Simulation summary

Crystal, Case, Functional, Remark, Result
clean (111) surface of copper, "reaction Hf(OtBu)4 → C16H35HfO4* + H* (by C-H scission; Hf(OtBu)4 = tetrakis(tert-butoxo)hafnium) at a full inhibitor layer of butanethiol (bound by BuSH → C4H9S* + ½ H2; 6.1 per nm²), less one molecule per cell,, 1.48 nm² supercell", r2SCAN+rVV10, "a surface atom is drawn up, over an unknown barrier; an unconfirmed saddle", Bader charge of the reacting Cu atom at the transition state 0.46 e; Bader charge of the reacting C atom at the transition state -0.17 e; Bader charge of the reacting H atom at the transition state -0.05 e
Cu2O(100) with 5.6 bridging OH per nm² (a model of copper's native oxide), "reaction BuPO3H2 → O2P(OH)Bu* + H* (by O-H scission; BuPO3H2 = butylphosphonic acid), 1.43 nm² cell", r2SCAN+rVV10, -, Bader charge of the reacting Cu atom at the transition state 0.52 e; Bader charge of the reacting H atom at the transition state 0.66 e